Computed values

transition-state theory on HSE06-D3(BJ)//r²SCAN+rVV10 run on amorphous SiO2 with 4.1 OH per 100 Å² of surface, reaction Mo(CO)6 → Mo(CO)5* + CO at a full inhibitor layer of bis(dimethylamino)dimethylsilane (bound by SiMe2(NMe2)2 + H* → SiC4H12N* + C2H7N; 2.1 per nm²), less one molecule per cell,, supercell area 1.45 nm², p_gas = 10 Pa (remark: not checked against measurements; one patch of a glass that a learned potential made; the reference layer relaxed to a lower form; the slab has a lower form; with estimated vibrations) finished: Arrhenius activation energy of the reaction from the adsorbed state (250 °C) = 1.44 eV, log10 of the rate constant of the reaction from the adsorbed state in s⁻¹ (250 °C) = -1.1, log10 of the reverse rate constant in s⁻¹ (250 °C) = 10.7, Arrhenius activation energy of desorption of the gaseous product (250 °C) = 0.11 eV, log10 of the rate constant of desorption of the gaseous product in s⁻¹ (250 °C) = 12.4, log10 of the reaction probability per collision (250 °C) = -12.0
transition-state theory on rev-vdW-DF2//r²SCAN+rVV10 run on amorphous Si3N4 with surface densities of 4.3 NH2 and 4.3 NH per nm², reaction N-H* + HfCp2Cl2 → N-Hf(C5H5)2Cl* + HCl (HfCp2Cl2 = dichlorobis(cyclopentadienyl)hafnium), supercell area 1.16 nm², p_gas = 10 Pa (remark: this method missed its lab check on sticking probabilities; its edge-sharing tetrahedra may be unusually reactive; one patch of a glass that a learned potential made; the adsorbed and transition states count from slightly different forms of the surface; the slab has a lower form) finished: Arrhenius activation energy of the reaction from the adsorbed state (250 °C) = 0.82 eV, log10 of the rate constant of the reaction from the adsorbed state in s⁻¹ (250 °C) = 3.6